formula & symmetry & system & method & E$_{vac}$ − E$_C$ (HSE06) [eV] & HSE06 ionization potential of the most stable surface [eV] \\
\hline
defect chalcopyrite HgAl2Se4 & I-4 & (100) surface & HSE06, with the vacuum from r²SCAN & 4.77 & 7.20 \\